Na3PtIn3O8 (R-3m) was studied in r²SCAN shifted to the HSE06 gap, where its refractive index perpendicular to the c axis at 589 nm equals 2.06 and its index of refraction along c at a wavelength of 589 nm equals 1.89.

Within r²SCAN+rVV10 shifted to the HSE06 gap, C14H17N5O (P-1) is found to have a refractive index at 589 nm for light polarized at 34° to b of 1.55, a principal index of refraction at λ = 589 nm with vibration direction 46° from c of 1.89 and a principal index of refraction at λ = 589 nm with vibration direction 44° from c of 2.15.

Within r²SCAN shifted to the HSE06 gap + spin-orbit coupling, Tl5AtCl4 (C2/m) is found to have a refractive index at 589 nm for light polarized at 52° to a of 2.61, a principal index of refraction at λ = 589 nm with vibration direction 23° from c of 2.62 and an index of refraction for b-polarized light (589 nm) of 2.62.

LaPdIrO6 (P-31c) was studied in r²SCAN shifted to the HSE06 gap, where its refractive index perpendicular to the c axis at 589 nm equals 3.14 and its index of refraction along c at a wavelength of 589 nm equals 2.47.

Within r²SCAN+rVV10 shifted to the HSE06 gap, FrTbCdSe3 (Cmcm) is found to have a refractive index n along [100] at λ = 589 nm of 2.51, an index of refraction for b-polarized light (589 nm) of 2.38 and an index of refraction along c at a wavelength of 589 nm of 2.54.

C11H14N4O9Zn (P-1) was studied in r²SCAN+rVV10 shifted to the HSE06 gap, where its refractive index at 589 nm for light polarized at 38° to b equals 1.54, its refractive index at 589 nm for light polarized at 51° to a equals 1.78 and its principal index of refraction at λ = 589 nm with vibration direction 37° from c equals 1.84.

Within r²SCAN+rVV10 shifted to the HSE06 gap, Cs2YScTe4 (P2/m) is found to have a refractive index at 589 nm normal to the ab plane of 2.73, an index of refraction for b-polarized light (589 nm) of 3.06 and a refractive index n along [100] at λ = 589 nm of 3.06.

Within r²SCAN+U shifted to the HSE06 gap, FeH2P3O10 (P21/c) is found to have a principal index of refraction at λ = 589 nm with vibration direction 25° from c of 1.62, an index of refraction for b-polarized light (589 nm) of 1.65 and a refractive index at 589 nm for light polarized at 48° to a of 1.66.